Q: What does DFT-PBE give for Ni (Fm-3m)?
A: The mass density is 8.950 g cm⁻³, the avg. NN distance rNN is 2.488 Å, the a-axis lattice constant is 3.518 Å and the ⟨d⟩ from the Ni site to its 12 NNs is 2.488 Å.
Measurements on it find a density of 8.9 g/cm³ (fcc, 298 K) and a = 3.5 Å (fcc, 298 K).

Q: What does DFT-PBEsol give for Cr3KO8 (C2/m) (+1% [001] uniaxial strain)?
A: The longest Cr–neighbour distance in the first coordination sphere is 1.921 Å and the mean strain normal to the load axis is -0.114 %.

Task: estimate the DFT (LDA) result for Hf2LaNaO6 (Fm-3m) (remark: doubtful).
Answer: conduction-band effective mass 2.41 m0

Q: What does DFT-PBE give for ScInCu2O4 (P-3m1)?
A: The bulk elastic modulus is 128 GPa.

Q: What does PET-OMat-S (machine-learned potential) give for In7P6As (Imm2) (-1.5% [001] uniaxial strain)?
A: The cell volume per atom is 26.8 Å³ per atom.

Task: estimate the DFT-HSE06 result for In3ScBi2N6 (C2) (in the unit cell of Y2ScIn3N6).
Answer: calculated band gap 1.01 eV

Task: estimate the DFT-PBEsol result for WTiO4 (Cmmm).
Answer: a-axis lattice constant 6.631 Å, b lattice parameter 6.859 Å, c 2.840 Å, mass density 7.602 g cm⁻³ and avg. NN distance rNN 1.971 Å

Q: What does DFT-PBEsol give for a 2D sheet of AsSbS3?
A: The formation energy from the elements is -0.17 eV atom⁻¹.

Q: What does DFT-r2SCAN give for Zn2HgCdS4 (Cm)?
A: The cell volume per atom is 22.5 Å³ per atom.

Task: estimate the BLYP result for SnHf3O8 (Amm2).
Answer: cell volume per atom 12.0 Å³ per atom

Q: What does DFT-PBE give for Cu8Ag2TaY (R3m)?
A: The calculated band gap is 0.00 eV.

Task: estimate the DFT-PBE result for TiHfSrPbO6 (F-43m).
Answer: calculated band gap 2.53 eV

Q: What does DFT-PBEsol give for TiSrO3 (P4/mbm)?
A: The calculated band gap is 1.85 eV.
When TiSrO3 (perovskite) is measured, the band gap is 3.2 eV (approximate value).

Q: What does PET-OMAD-S (machine-learned potential) give for InScN2 (R-3m)?
A: The bulk elastic modulus is 178 GPa.

Q: What does DFT-r2SCAN give for V3AgO6 (P2)?
A: The largest local spin magnetic moment μ_spin is 1.660 μB.

Task: estimate the HSE06@PBE result for 8H-ZnS (under an applied pressure of 6 GPa).
Answer: calculated direct gap Eg,dir 3.771 eV
Experiment gives ZnS (8H, P63mc) at ambient pressure a band gap of 3.83 eV.

Q: What does DFT-PBEsol give for Pb2HfZrO6 (P4/mmm)?
A: The cell volume per atom is 14.1 Å³ per atom.

Q: What does PET-MAD-S 1.6 (machine-learned potential) give for a sheet of TiSeTe?
A: The formation energy from the elements is -1.05 eV atom⁻¹.

Q: What does DFT-PBEsol give for Bi2O2Te (I4/mmm)?
A: The density of states N(E) averaged over approximately EF ± 0.2 eV is 0.044 states/eV per atom, the Hill-averaged shear modulus GH is 38.60 GPa, the isotropic Young's modulus in the Voigt–Reuss–Hill (VRH) scheme is 99.90 GPa, the elastic stiffness c11 is 146.7 GPa, the elastic stiffness c12 is 75.16 GPa and the elastic stiffness c13 is 49.78 GPa.

Task: estimate the DFT-PBEsol result for YNi3GaBi (P-6m2).
Answer: cell volume per atom 16.7 Å³ per atom

Q: What does DFT-HSE06 give for AuInSb2 (P-4m2)?
A: The calculated band gap is 0.00 eV.

Q: What does DFT-PBEsol give for MoTiC2 (P4/mmm)?
A: The bulk elastic modulus is 319 GPa.

Task: estimate the MACE-MPA-0 (machine-learned potential) result for Co4MoTi (F-43m).
Answer: Hill-averaged shear modulus GH 61.44 GPa, isotropic Young's modulus in the Voigt–Reuss–Hill (VRH) scheme 165.0 GPa, elastic stiffness c11 243.3 GPa, elastic stiffness c12 140.4 GPa and elastic stiffness c44 69.19 GPa

Q: What does DFT-PBEsol give for PdNi3GeSi3 (Pm) (-1.5% biaxial strain in the (100) plane) (remark: doubtful)?
A: The energy relative to the unstrained structure is 5.024 meV atom⁻¹.